Calculated properties

monoclinic HfO₂ [P2₁/c, no. 14], interstitial copper atom paired with magnesium on the hafnium site, charge -3, atom: Mg with 7 O at 2.08 to 2.55 Å and 1 Cu at 2.53 Å, part of the defect by DFT (r2SCAN) -> Bader charge of Mg (ground state) 1.70 e
the aqueous reaction H2O + [Si(OH)3(SiH2BH3)]⁻ → Si(OH)4 + [SiH3(BH3)]⁻, undissociated molecules at 1 mol/L in pure water, no explicit solvent by DLPNO-CCSD(T)/CBS//B3LYP-D4 plus ωB97M-V/SMD solvation (remark: checked against only a few measurements) -> Gibbs energy of reaction at 25 °C -121.9 kJ/mol
stepped Ni(100) surface with a single Cr adatom at a close-packed step by transition-state theory on RPBE (remark: the same calculation in r2SCAN+rVV10 missed its lab check on barriers) -> rate per path of hopping on the terrace (25 °C) 160000 s⁻¹, rate per path of hopping on the terrace (100 °C) 4.6e+06 s⁻¹, rate per path of hopping on the terrace (250 °C) 2.2e+08 s⁻¹, rate per path of hopping on the terrace (400 °C) 1.8e+09 s⁻¹
amorphous mixed oxide of indium, gallium and zinc in the atomic proportions 1:4:1, O atom (bonded to 3 Ga; 3.42 Å from the defect) at interstitial H (charge -1; as H on metal; nearest metals Ga at 1.6 Å, Ga at 1.6 Å, Ga at 2.5 Å, Ga at 3.1 Å and Ga at 3.3 Å) by DFT (r2SCAN) (remark: not checked against measurements; a learned potential made the glass; usually not the lowest form at this charge; includes a lasting rearrangement of the glass; without the cell's charged background, about 0.2 eV higher per unit of positive charge; with the core hole its sign may differ) -> initial-state O 1s binding-energy shift (relative to its element's mean in the defect-free film) -0.27 eV, initial-state O 1s binding-energy shift (relative to the same atom without the defect) -0.06 eV
CdTe (F-43m) at a substitutional N doping level of 4.5×10²⁰ cm⁻³ (Te-site dopant fraction x = 3.12%), periodic dopant array, charge state q = 0, cell fixed to the undoped r2SCAN+rVV10 lattice, no SOC by LAK on r2SCAN geometries (remark: the same calculation in HSE06 missed its lab check) -> rise of the absorption edge (undoped host with as many holes in rigid bands) 0.250 eV, optical effective mass (undoped host with as many holes in rigid bands) 0.619 m_e, unscreened plasma energy (undoped host with as many holes in rigid bands) 1.00 eV
ZnInGaO₄ [R3m, no. 160], interstitial aluminum atom, ordered model, q = +3 by DFT (PBEsol) (remark: its small supercell probably lowers the symmetry) -> distance from Al to O (the nearest O) 1.78 Å, stretching force constant between Al and O (the nearest O) 13.3 eV/Å², distance from Al to O (the 2nd nearest O) 1.84 Å, stretching force constant between Al and O (the 2nd nearest O) 8.2 eV/Å², distance from Al to O (the 3rd nearest O) 1.86 Å, stretching force constant between Al and O (the 3rd nearest O) 7.5 eV/Å²
α-cristobalite SiO2(101) with 4.9 Si-H per nm², one impact of a neutral 25 eV Ar atom, incident along the normal, aimed at a point 0.1 Å from the highest Si atom, on a line that passes 0.68 Å from H 1.3 Å above the top and 0.10 Å from Si at the top, slab at 0 K by r2SCAN molecular dynamics (remark: one trajectory, not a mean) -> greatest depth of the Ar (below the host's highest atom, negative above it) -1.01 Å, closest approach of the projectile to any H atom 1.78 Å, closest approach of the projectile to any O atom 1.92 Å, closest approach of the projectile to any Si atom 1.56 Å
pristine monoclinic ZrO₂(001), etch step COF2(g) → COF (on 1 O and 1 Zr) + F (on 2 Zr), with the surface's Zr-O and Zr-O formed, and Zr-O parted (COF2 breaking its C-F bond), surface unit cell of 1.07 nm² by rev-vdW-DF2//r2SCAN+rVV10 (remark: not checked against measurements; the surface is metastable, as it has a lower form) -> adsorption energy before reaction (negative if bound) -0.49 eV, reaction energy (from the separated reactants to the product) -3.28 eV
amorphous mixed oxide of indium, gallium and zinc in the atomic proportions 3:2:1, In atom (with a share of the trapped electrons; neighbours O at 2.14, 2.17, 2.21 and 2.37 Å; nearest metal Ga at 2.63 Å; 2.1 Å from the defect) at an O vacancy holding one H (charge -1; as H on metal; the missing O was bonded to 2 In, 1 Ga and 1 Zn; nearest metals Ga at 1.6 Å, In at 2.1 Å, In at 2.2 Å, Zn at 2.9 Å and Zn at 3.0 Å) by DFT (r2SCAN) (remark: a learned potential made the glass; it may ionize in a larger cell; metals trap two of the electrons, and in HSE06 such forms are almost never as stable as charge +1) -> gain of s electrons in the atom's sphere (relative to the same atom without the defect) 0.13
Y/P co-doped tetragonal Hf₀.₅Zr₀.₅O₂ (P42/nmc) with 3.12% Y and 3.12% P on the cation sites, cell and ions relaxed to zero stress, single Hf₁₅Zr₁₅YPO₆₄ SQS cell by DFT (r2SCAN) (remark: not checked against measurements; the tetragonal cell is distorted, and is tetragonal only on average) -> mean optical permittivity 4.80
indium gallium oxide (amorphous, 2 In per 1 Ga), O atom (neighbours Ga at 1.90 Å (which has 4 O), Ga at 1.90 Å (4 O), In at 2.08 Å (6 O); 2.56 Å from the defect) at an O vacancy holding one H (charge -1; as H on metal; the missing O was bonded to 1 In and 2 Ga; nearest metals Ga at 1.8 Å, Ga at 2.0 Å, In at 2.4 Å, Ga at 2.8 Å and In at 3.1 Å) by DFT (r2SCAN) (remark: not checked against measurements; a learned potential made the glass; it may ionize in a larger cell; metals trap two of the electrons, and in HSE06 such forms are almost never as stable as charge +1; without the cell's charged background, about 0.2 eV higher per unit of positive charge; with the core hole its sign may differ) -> initial-state O 1s binding-energy shift (relative to its element's mean in the defect-free film) -0.07 eV, initial-state O 1s binding-energy shift (relative to the same atom without the defect) -0.34 eV
indium zinc oxide (amorphous, 1 In per 5 Zn), O atom (bonded to 4 Zn; 3.49 Å from the defect) at two interstitial H from a split H2 (charge 0; as one H on metal and a hydroxyl; the metals nearest to either H are Zn at 1.6 Å, Zn at 2.4 Å, Zn at 2.5 Å, In at 2.6 Å and In at 2.7 Å) by LAK on r2SCAN geometries (remark: such values missed their lab check; a learned potential made the glass; includes a lasting rearrangement of the glass) -> quadrupole coupling C_Q of ¹⁷O 1.45 MHz
thermal ALD of TiSi2 on Si-terminated C49-TiSi2(021) (axes a < c < b) from TiCpCl3, then Si3H8, doses: 10 Pa for 2 s then 100 Pa for 10 s, with 5 s purges by a mean-field microkinetic model on rev-vdW-DF2 (worse than guessing on published processes) (remark: this model missed its lab check; the model has no sink for the precursor's carbon, so any that stays limits growth; no growth of TiSi2, with solid SiC favoured; that may be false, as this functional puts deposition too far uphill) -> net Si growth per cycle (100 °C) 0.00 atoms/nm², net Ti growth per cycle (100 °C) 0.00 atoms/nm², net Si growth per cycle (200 °C) 0.00 atoms/nm², net Ti growth per cycle (200 °C) 0.00 atoms/nm², net Si growth per cycle (300 °C) 0.00 atoms/nm², net Ti growth per cycle (300 °C) 0.00 atoms/nm²
SiH₂I₂* on acac-precovered CoSi(100) (mixed Co–Si termination, 2.6 acac ligands/nm²), 1.56 nm² cell, acac: acetylacetonate by optB88-vdW//rev-vdW-DF2 (remark: the same calculation in rev-vdW-DF2 missed its lab check on clean surfaces; it may split as it lands) -> adsorption energy (negative if bound) -1.28 eV
wurtzite AlN [P6₃mc, no. 186], titanium on the aluminum site, charge state -1, 2 unpaired electrons, free-carrier scattering neglected, defect concentration 1 × 10²⁰ cm⁻³, directionally averaged by PBEsol (partly with r2SCAN force constants) + T-matrix and Boltzmann transport (remark: the same calculation in r2SCAN missed its lab check on dopants that give free carriers; the defect's scattering is probably a little low; leaves out scattering by the defect's spin or reorientation) -> lattice thermal conductivity at 200 K 215 W/(m K), lattice thermal conductivity at 400 K 111 W/(m K), lattice thermal conductivity at 600 K 78.2 W/(m K)
diffusion of the pair of substitutional Sn and a vacancy on Al sites in bulk θ-CuAl2 by RPBE (remark: not checked against measurements) -> migration barrier 0.74 eV